[r²SCAN] rhombohedral potassium technetium bromide KTcBr₆ (#148): crystallographic density D_x = 3.968 g/cm3, average distance from each atom to its closest neighbor = 2.582 angstrom, length of lattice vector a = 6.890 angstrom, lattice constant c = 18.82 angstrom, mean distance d_avg of the 6 nearest atoms from the Tc site = 2.474 angstrom
[PBEsol] orthorhombic intermetallic Ti₃Mg₅ (#47): crystallographic density D_x = 2.837 g/cm3, average distance from each atom to its closest neighbor = 2.882 angstrom, length of lattice vector a = 4.019 angstrom, b lattice parameter = 4.538 angstrom, lattice constant c = 8.507 angstrom, mean distance d_avg of the 12 nearest atoms from the Mg site = 3.034 angstrom
[r²SCAN] orthorhombic vanadium tungsten oxide VW₃O₈ (#44): crystallographic density D_x = 9.314 g/cm3, average distance from each atom to its closest neighbor = 1.952 angstrom
[r²SCAN] orthorhombic vanadium copper germanide V₂CuGe (#40): crystallographic density D_x = 7.483 g/cm3, average distance from each atom to its closest neighbor = 2.395 angstrom, length of lattice vector a = 4.512 angstrom, b lattice parameter = 6.832 angstrom, lattice constant c = 6.855 angstrom, mean distance d_avg of the 12 nearest atoms from the Ge site = 2.647 angstrom
[HSE06] trigonal Cd3 S1 Sn1 Te3 (#156): crystallographic density D_x = 5.309 g/cm3, average distance from each atom to its closest neighbor = 2.770 angstrom, length of lattice vector a = 4.721 angstrom, lattice constant c = 14.11 angstrom, mean distance d_avg of the 4 nearest atoms from the Sn site = 2.799 angstrom
[HSE06] rhombohedral Li1 O6 Rh1 Si2 (#146): crystallographic density D_x = 5.202 g/cm3, average distance from each atom to its closest neighbor = 1.791 angstrom, length of lattice vector a = 4.798 angstrom, lattice constant c = 12.58 angstrom, mean distance d_avg of the 6 nearest atoms from the Rh site = 1.998 angstrom
[PBEsol] Au2FeGeSe4 (Pmn21) (remark: not the ground state): crystallographic density D_x = 7.631 g/cm3, average distance from each atom to its closest neighbor = 2.422 angstrom, length of lattice vector a = 7.635 angstrom, b lattice parameter = 7.326 angstrom, lattice constant c = 6.523 angstrom, mean distance d_avg of the 4 nearest atoms from the Au site = 2.640 angstrom
[HSE06] tetragonal ordered Hf₀.₂₅Ti₀.₇₅O₂ (#89): crystallographic density D_x = 6.357 g/cm3, average distance from each atom to its closest neighbor = 1.905 angstrom, length of lattice vector a = 4.947 angstrom, lattice constant c = 4.804 angstrom, average distance from the Ti site to the atoms in its nearest-neighbour shell = 1.982 angstrom
[PBEsol] rhombohedral Mg1 Se1 Te3 Zn3 (#160): crystallographic density D_x = 5.130 g/cm3, average distance from each atom to its closest neighbor = 2.577 angstrom, length of lattice vector a = 4.277 angstrom, lattice constant c = 41.81 angstrom, mean distance d_avg of the 4 nearest atoms from the Zn site = 2.610 angstrom
[r²SCAN] orthorhombic intermetallic Ta₂Pt₃ (#71): crystallographic density D_x = 19.58 g/cm3, average distance from each atom to its closest neighbor = 2.774 angstrom, length of lattice vector a = 2.808 angstrom, b lattice parameter = 4.000 angstrom, lattice constant c = 14.30 angstrom, mean distance d_avg of the 12 nearest atoms from the Ta site = 2.839 angstrom
[PBEsol] cubic chromium zinc selenide CrZn₃Se₄ (#215), alternating spin-up and spin-down (110) planes: crystallographic density D_x = 5.238 g/cm3, average distance from each atom to its closest neighbor = 2.477 angstrom
[r²SCAN] NbVPt14 (P-1): crystallographic density D_x = 19.62 g/cm3, average distance from each atom to its closest neighbor = 2.721 angstrom, length of lattice vector a = 4.835 angstrom, b lattice parameter = 7.323 angstrom, lattice constant c = 7.379 angstrom, mean distance d_avg of the 12 nearest atoms from the V site = 2.743 angstrom
[PBEsol] cubic intermetallic RhCo₇ (#225), biaxial ε_∥ = +3%, (001) plane: crystallographic density D_x = 9.593 g/cm3, average distance from each atom to its closest neighbor = 2.483 angstrom, shortest Rh–X distance (X in the first shell) = 2.483 angstrom, d_max from Rh to its first coordination shell = 2.565 angstrom, relative change in the (001) interplanar spacing = -3.739 %
[PBEsol] tetragonal intermetallic CoIr₂Zn (#99): crystallographic density D_x = 16.33 g/cm3, average distance from each atom to its closest neighbor = 2.572 angstrom, length of lattice vector a = 2.695 angstrom, lattice constant c = 7.120 angstrom, mean distance d_avg of the 12 nearest atoms from the Ir site = 2.661 angstrom
[r²SCAN] tetragonal barium aluminum titanium oxide BaAl₂TiO₆ (#123): crystallographic density D_x = 5.420 g/cm3, average distance from each atom to its closest neighbor = 1.981 angstrom, length of lattice vector a = 3.727 angstrom, lattice constant c = 7.392 angstrom, mean distance d_avg of the 12 nearest atoms from the Ti site = 2.495 angstrom
[HSE06] monoclinic Mg4 S1 Se2 Te1 (#5): crystallographic density D_x = 3.196 g/cm3, average distance from each atom to its closest neighbor = 2.541 angstrom
[r²SCAN] orthorhombic intermetallic TiCo₃Al₅ (#44): crystallographic density D_x = 4.468 g/cm3, average distance from each atom to its closest neighbor = 2.376 angstrom, length of lattice vector a = 4.126 angstrom, b lattice parameter = 11.05 angstrom, lattice constant c = 5.862 angstrom, mean distance d_avg of the 8 nearest atoms from the Co site = 2.449 angstrom
[r²SCAN] orthorhombic magnesium scandium oxide MgSc₃O (#63): crystallographic density D_x = 3.142 g/cm3, average distance from each atom to its closest neighbor = 2.406 angstrom, length of lattice vector a = 3.324 angstrom, b lattice parameter = 12.39 angstrom, lattice constant c = 8.994 angstrom, shortest interatomic distance involving Sc = 2.243 angstrom
[r²SCAN] tetragonal intermetallic Zr₂Ir₂Zn (#127): crystallographic density D_x = 11.47 g/cm3, length of lattice vector a = 7.562 angstrom, lattice constant c = 3.201 angstrom, mean distance d_avg of the 6 nearest atoms from the Zr site = 2.746 angstrom
[PBEsol] Ba2LuGaAu2Te6 (C2/m): crystallographic density D_x = 7.947 g/cm3, average distance from each atom to its closest neighbor = 2.898 angstrom, length of lattice vector a = 14.57 angstrom, b lattice parameter = 4.333 angstrom, lattice constant c = 11.13 angstrom, angle between the a and c axes of the conventional cell = 93.70 deg
[r2SCAN+rVV10] Sc2Se3 (Pnma): crystallographic density D_x = 5.147 g/cm3, average distance from each atom to its closest neighbor = 2.748 angstrom, length of lattice vector a = 10.56 angstrom, b lattice parameter = 3.776 angstrom, lattice constant c = 10.57 angstrom, average distance from the Sc site to the atoms in its nearest-neighbour shell = 2.773 angstrom; vs experiment: Sc2Se3 (Sc2S3 type, orthorhombic, Fddd): density 4.55 g/cm³ (298 K)
[PBEsol] tetragonal intermetallic ScTiCu₂ (#123): crystallographic density D_x = 5.970 g/cm3, average distance from each atom to its closest neighbor = 2.661 angstrom, length of lattice vector a = 3.119 angstrom, lattice constant c = 6.289 angstrom, mean distance d_avg of the 13 nearest atoms from the Cu site = 2.843 angstrom
[r²SCAN] L12 Fe₃Pt (#221), +3% uniaxial strain parallel to [110]: crystallographic density D_x = 11.58 g/cm3, average distance from each atom to its closest neighbor = 2.595 angstrom, shortest Pt–X distance (X in the first shell) = 2.595 angstrom, d_max from Pt to its first coordination shell = 2.777 angstrom, ⟨ε_⊥⟩ = -1.639 %
[r²SCAN] ScTiCu2Si2 (P21/m): crystallographic density D_x = 5.239 g/cm3, average distance from each atom to its closest neighbor = 2.465 angstrom, length of lattice vector a = 6.370 angstrom, b lattice parameter = 3.847 angstrom, lattice constant c = 7.144 angstrom, angle between the a and c axes of the conventional cell = 91.20 deg